First-principles data

## GaAs (110) covered by TaRu
DFT (r2SCAN) results
specific interfacial energy: 0.66 J/m2

## a-Zn<sub>0.6</sub>Y<sub>0.4</sub>O<sub>1.2</sub>/AlGaAs<sub>2</sub>
DFT (r2SCAN) results
remark: a learned potential made the glass; this method failed its lab check
insulator density: 5.219 g/cm3
insulator's high-frequency relative permittivity ε<sub>∞</sub>: 3.886

## crystalline HfWN2 on amorphous HfSiO4 with 4.5 O/nm² between them
DFT (r2SCAN) results
remark: a learned potential made the glass
Φ<sub>m</sub>,vac (separated metal slab): 5.042 eV

## Si (100) covered by ZrNi<sub>2</sub>Ga
r2SCAN with HSE06 band edges results
remark: this method failed its lab check
n-type Schottky barrier height: 0.41 eV
p-type Schottky barrier height: 0.71 eV